At the PBEsol level, CsNaMgSe2 (P-4m2) (remark: without LO-TO splitting) shows a top zone-centre optical mode of 257 cm-1. At the SevenNet-0 (machine-learned potential) level, TaMoCuAl₅ (P4/mmm, tetragonal) (remark: without LO-TO splitting) shows a top zone-centre optical mode of 315 cm-1. According to PET-MAD-S 1.6 (machine-learned potential), TaWMoN₃ (P3m1, trigonal) (remark: without LO-TO splitting) has a top zone-centre optical mode of 543 cm-1. At the MACE-MPA-0 (machine-learned potential) level, CuAlC₂O₆ (R3̄, rhombohedral) (+0.75% biaxial strain in the (0001) plane) (remark: without LO-TO splitting) shows a top zone-centre optical mode of 1348 cm-1. At the PET-OMat-S (machine-learned potential) level, NbRu₄MoC₆ (P6̄m2, hexagonal) (remark: without LO-TO splitting) shows a top zone-centre optical mode of 638 cm-1. At the PBEsol level, CdZnSSe (P3m1, trigonal) (at 6 GPa) (remark: without LO-TO splitting) shows a top zone-centre optical mode of 314 cm-1. At the r2SCAN level, marcasite-type RuSb2 (Pnnm) (-2% biaxial strain in the (001) plane) (remark: without LO-TO splitting) shows a top zone-centre optical mode of 264 cm-1. At the r2SCAN level, Ba₂SnPbO₆ (Fm3̄m, cubic) (+2% biaxial strain in the (001) plane) (remark: without LO-TO splitting) shows a top zone-centre optical mode of 690 cm-1.